Simulation summary

Crystal & Space group & Method & Density [g/cm³] & Energy above competing phases [meV/atom] & Cohesive energy [eV/atom] & States at Fermi level [per eV per atom] \\
\hline
Ti4C3O & R-3m & DFT (r2SCAN) & 5.00 & 31 & 7.02 & 0.35 \\